[PBEsol+D3(BJ)] CuPt-ordered GaP₀.₅As₀.₅ (remark: doubtful: it includes the strain energy of another functional's geometry): heat of formation = -0.31 eV/atom
[LDA] high quartz (silica) (remark: doubtful: it includes the strain energy of another functional's geometry): heat of formation = -3.11 eV/atom; vs observed: SiO2 (quartz, P3121): formation enthalpy -209.9 kcal/mol (298 K)